Simulation summary

formula	space group	system	method	result
In2Al4Sb3As3	P3m1	-	MACE-MPA-0 (machine-learned potential)	average volume per atom 28.3 Å³/atom
NaCl-type BrNa	-	sheared by +1.12% between the [110] and [001] axes	r2SCAN	mean nearest-neighbor separation 2.974 Å; minimum first-shell coordination distance d_min of Na 2.974 Å; d_max from Na to its first coordination shell 2.974 Å
ordered In0.25Ga0.5Al0.25Sb	#12	-	PBEsol	ΔEf 0.05 eV/atom
CaCo2SiSb	Fmm2	-	LDA	density of states N(E) averaged over approximately EF ± 0.4 eV 0.679 states/eV per atom